O$_{3}$RbW (Pm-3m, cubic); PBEsol; average volume per atom: 12.4 Å³ per atom
CaMnSi (P4/nmm, tetragonal); r2SCAN; heat of formation: -0.52 eV per atom
Sc4Ta2C5 (P1); r2SCAN; mass density: 6.84 g/cc; energy of cohesion: 7.15 eV per atom; D(E$_{F}$): 0.36 per eV per atom
MoO$_{5}$P (P4/n, tetragonal); r2SCAN+U; shear modulus μ: 47 GPa; E: 109 GPa
K$_{2}$Nb$_{6}$P$_{3}$S$_{6}$ (Pmc2$_{1}$, orthorhombic); r2SCAN; magnetic moment per atom: 0.00 Bohr magnetons per atom
InN$_{4}$Zr$_{4}$ (I4/mmm, tetragonal); r2SCAN; average volume per atom: 14.3 Å³ per atom
HgPPd$_{5}$ (P4/mmm, tetragonal); r2SCAN; magnetic moment per atom: 0.00 Bohr magnetons per atom
As$_{4}$Ba$_{3}$Cu$_{6}$Mg$_{6}$P$_{8}$Sr$_{6}$ (C2/m, monoclinic), (0 0 1)-oriented surface; r2SCAN; ionisation energy: 2.91 eV
B$_{5}$CP$_{5}$Si (P3m1, trigonal), (11-20)-oriented surface; r2SCAN+rVV10; electron work function: 5.36 eV
Y2Zn4ThO4S5 (P-4m2); r2SCAN; magnetic moment per atom: 0.00 Bohr magnetons per atom
Ag$_{71}$Al$_{8}$Ni (Pm, monoclinic); r2SCAN; shear modulus μ: 30 GPa; E: 82 GPa
Hf$_{2}$Si$_{2}$V (P4/mbm, tetragonal); r2SCAN; average volume per atom: 16.5 Å³ per atom